Computed values

[DFT-PBEsol] ferroelectric orthorhombic HfO2: ΔE relative to P42/nmc = -25.02 meV/atom
[revPBE] HfS2 (Pca21) (remark: doubtful: it includes the strain energy of another functional's geometry): ΔE relative to P42/nmc = -120.5 meV/atom
[DFT (LDA)] anatase TiO2 (I41/amd): ΔE relative to P42/nmc = -58.50 meV/atom
[DFT-r2SCAN] ZrSe2 (Fm-3m) (remark: doubtful: it includes the strain energy of another functional's geometry): ΔE relative to P42/nmc = 68.96 meV/atom
[GFN1-xTB (tight binding)] ZrS2 (No. 14): ΔE relative to P42/nmc = -50.35 meV/atom